Calculated properties

rev-vdW-DF2 predicts that the reaction Ir(CH2CHCH2)(CO)3* → Ir(CH2CHCH)(CO)3* + H* on Ir(111) (remark: the barrier may be far too high, as the path may not begin at the reactant's lowest pose; it probably has a faster way to split) has a stretched C-H bond length in the TS geometry (bond breaking) of 1.47 Å, an abs(ν_imag) at the TS, rigid slab of 743 cm-1, a Bader charge on the adsorbate in the transition state (net) of -0.39 e and a zero-point energy correction to the forward activation energy of -0.18 eV.